DFT results

r²SCAN gives Nb2Cd3P4 in P-43m a mean density of states in a window of roughly ±0.2 eV centred on E_F of 0.630 states/eV per atom.
WC predicts that Hf4PtSi3 in Pm (+4.5% biaxial strain in the (001) plane) has a mean density of states in a window of roughly ±0.2 eV centred on E_F of 0.623 states/eV per atom.
LAK gives CoCu in P-6m2 a mean density of states in a window of roughly ±0.2 eV centred on E_F of 0.436 states/eV per atom, an average Fermi velocity of 5.701 10⁵ m/s, a spin polarization around the Fermi energy of -39.64 % and a largest on-site spin moment of 1.925 Bohr magnetons.
PBEsol gives ordered PtGe₀.₅Si₀.₅ in Pmc2₁ (-0.75% (001) biaxial strain) a mean density of states in a window of roughly ±0.2 eV centred on E_F of 0.253 states/eV per atom.
vdW-DF-C09 gives CaCu5-type lanthanum pentanickel in P6/mmm a mean density of states in a window of roughly ±0.2 eV centred on E_F of 1.188 states/eV per atom.
TPSS gives BiRuO₃ in R3m a mean density of states in a window of roughly ±0.2 eV centred on E_F of 0.656 states/eV per atom.
revPBE gives dizirconium silicide in I4/mcm (+1.5% (001) biaxial strain) a mean density of states in a window of roughly ±0.2 eV centred on E_F of 0.492 states/eV per atom.
PW91 gives Hf₄TiCN₄ in R3m (+1.5% axial strain in the [112̄0] direction) a mean density of states in a window of roughly ±0.2 eV centred on E_F of 0.297 states/eV per atom.
PBE gives hcp elemental cadmium a mean density of states in a window of roughly ±0.2 eV centred on E_F of 0.223 states/eV per atom and an average Fermi velocity of 13.39 10⁵ m/s.
r2SCAN+rVV10 gives rock-salt zirconium monoarsenide a mean density of states in a window of roughly ±0.2 eV centred on E_F of 0.476 states/eV per atom, an average Fermi velocity of 7.737 10⁵ m/s, a modulus of rigidity (Hill average) of 67.65 GPa, a Hill-averaged Young's modulus of 172.8 GPa, an elastic stiffness constant C11 of 314.8 GPa and an elastic stiffness constant C12 of 36.11 GPa.
r²SCAN gives CsCl-type ruthenium monoaluminide a mean density of states in a window of roughly ±0.2 eV centred on E_F of 0.757 states/eV per atom, an average Fermi velocity of 5.814 10⁵ m/s, an orientationally averaged unscreened plasma frequency of 8.053 eV and a direction-averaged ρλ of 5.519 10⁻¹⁶ Ω m².
r²SCAN predicts that elemental rhodium has a mean density of states in a window of roughly ±0.2 eV centred on E_F of 1.282 states/eV per atom and an average Fermi velocity of 6.242 10⁵ m/s.
revPBE gives NiCuAl₂ in P4/mmm (+2% axial strain in the [001] direction) a mean density of states in a window of roughly ±0.2 eV centred on E_F of 0.233 states/eV per atom, an average Fermi velocity of 9.042 10⁵ m/s, an energy relative to the unstrained structure of 1.195 meV per atom and a uniaxial stress (tension positive) of 1.405 GPa.
PBEsol predicts that Pt2Al3 in P-3m1 has a mean density of states in a window of roughly ±0.2 eV centred on E_F of 0.172 states/eV per atom.
PBE+D3(BJ) gives InGaAsSb in P3m1 (-0.8% (101̄0) biaxial strain) a mean density of states in a window of roughly ±0.2 eV centred on E_F of 0.090 states/eV per atom.
r2SCAN+rVV10 gives zirconium(III) chloride in P6₃/mcm (+2% (112̄0) biaxial strain) (remark: doubtful) a mean density of states in a window of roughly ±0.2 eV centred on E_F of 0.287 states/eV per atom.